DFT results

[DFT (r2SCAN)] Ge4 S2 Sn1 Te3 (R3m), (11-20) surface, slab thickness = 8.1 Å: ionization energy = 4.97 eV
[DFT-PBEsol] Ba1 La3, slab model of the (11-20) surface, thickness ≈ 11 Å, Eu substituted for the outermost Ba: density of states within about 0.2 eV of the Fermi level = 1.723 states/eV per atom, spin polarisation near the Fermi level = 1.97 %, largest spin moment on one atom = 7.165 μB